[AM05] Fe3NiB2 in Fmm2, #42, +2.25% shear strain between [001] and [100]: magnetization M = 0.99 Bohr magnetons per atom
[rev-vdW-DF2] NiBr2 in R-3m, #166: magnetization M = 0.00 Bohr magnetons per atom
[PBEsol] Ru2Ge in P63/mmc, at 4.5 GPa: magnetization M = 0.24 Bohr magnetons per atom
[PBE] Cu6FeGeS8 in F-43m, #216: magnetization M = 0.16 Bohr magnetons per atom
[PBE] Mn3S2Se in I-4m2, #119, -3.6% biaxial strain in the (001) plane (remark: not the ground state): magnetization M = 2.46 Bohr magnetons per atom
[PBEsol] rutile VO2 in P42/mnm: magnetization M = 0.33 Bohr magnetons per atom
[PBE] As2CoNiO6 in P4mm, #99: magnetization M = 0.14 Bohr magnetons per atom
[PBEsol0] Li2FeO3 in Cmc2_1, #36, -1% biaxial strain in the (100) plane: magnetization M = 0.00 Bohr magnetons per atom
[PBEsol] ZrCoN2 in R-3m, #166 (remark: not the ground state): magnetization M = 0.23 Bohr magnetons per atom
[optB86b-vdW] cubic K2ReBr6 in Fm-3m, +2% biaxial strain in the (111) plane, other dimensions held (remark: not the ground state): magnetization M = 0.33 Bohr magnetons per atom
[PBE] Fe3Pd4Ni2Si3 in P-3m1, #164, on the lattice of Fe3Co4Ni2Si3: magnetization M = 0.59 Bohr magnetons per atom
[PBE] Fe4SnGe7 in Amm2, +2% biaxial strain in the (100) plane, other dimensions held: magnetization M = 0.42 Bohr magnetons per atom